Simulation summary

Calculations on erbium substituting for magnesium (Er_Mg) in periclase (magnesium oxide) (Δμi = 0 for all elements, relative to the elemental phases) with r2SCAN with HSE06 band edges (remark: the guest's 4f shell is frozen; not checked against measurements) yield a formation energy for EF in the middle of the band gap of -0.44 eV and a preferred defect charge q with the electron chemical potential at mid-gap of 1 e. Calculations on titanium substituting for scandium (Ti_Sc) in cubic scandia in No. 206 (8a site, 6-fold coordinated by O, average neighbour distance 2.12 Å, with elemental reservoirs) with r2SCAN with HSE06 band edges (remark: not checked against measurements) yield a formation energy for EF in the middle of the band gap of 0.79 eV and a preferred defect charge q with the electron chemical potential at mid-gap of 1 e. With r2SCAN with HSE06 band edges, we obtain for indium substituting for barium (In_Ba) in rhombohedral BTO (Δμi = 0 for all elements, relative to the elemental phases) (remark: not checked against measurements) a formation energy for EF in the middle of the band gap of 4.88 eV and a preferred defect charge q with the electron chemical potential at mid-gap of 1 e. With HSE06, we obtain for zirconium substituting for molybdenum (Zr_Mo) in 2H-molybdenum disulphide (Δμi = 0 for all elements, relative to the elemental phases) (remark: a hybrid suits this metal reservoir poorly; not checked against measurements) a formation energy for EF in the middle of the band gap of -1.17 eV, a preferred defect charge q with the electron chemical potential at mid-gap of -1 e, a defect formation energy ΔHD,q (q = 0, EF = EV) of -0.67 eV, a defect formation energy ΔHD,q (q = -1, EF = EV) of -0.45 eV and a defect formation energy ΔHD,q (q = -2, EF = EV) of 0.28 eV. Calculations on platinum substituting for gallium (Pt_Ga) in β-gallium(III) oxide in No. 12 (4i lattice site bonded to 6 O, mean bond length 2.00 Å, formation energies referenced to the elements in their standard phases) with rev-vdW-DF2 with HSE06 band edges (remark: not checked against measurements) yield a formation energy for EF in the middle of the band gap of 3.52 eV and a preferred defect charge q with the electron chemical potential at mid-gap of 1 e. With HSE06, we obtain for the potassium interstitial (K_i) in bixbyite indium(III) oxide (Δμi = 0 for all elements, relative to the elemental phases) (remark: a lower state may be missing; not checked against measurements) a formation energy for EF in the middle of the band gap of 1.51 eV, a preferred defect charge q with the electron chemical potential at mid-gap of 1 e and a defect formation energy ΔHD,q (q = +1, EF = EV) of 0.21 eV. With HSE06, we obtain for hydrogen substituting for nitrogen (H_N) in Al7BN8 in No. 8 (chemically ordered alloy, host site 2a with 1 B/3 Al coordination, d_avg = 1.83 Å, Δμ = 0 relative to the pure elements) (remark: not checked against measurements) a formation energy for EF in the middle of the band gap of 3.54 eV, a preferred defect charge q with the electron chemical potential at mid-gap of 2 e, a defect formation energy ΔHD,q (q = +2, EF = EV) of -1.51 eV, a defect formation energy ΔHD,q (q = 0, EF = EV) of 4.28 eV, a defect formation energy ΔHD,q (q = -1, EF = EV) of 8.88 eV and a defect formation energy ΔHD,q (q = -2, EF = EV) of 13.67 eV. Calculations on the titanium interstitial (Ti_i) in monoclinic arsenic selenide in No. 14 (Δμi = 0 for all elements, relative to the elemental phases) with r2SCAN+rVV10 with HSE06 band edges (remark: a lower state may be missing; not checked against measurements) yield a formation energy for EF in the middle of the band gap of -1.05 eV and a preferred defect charge q with the electron chemical potential at mid-gap of 0.00 e.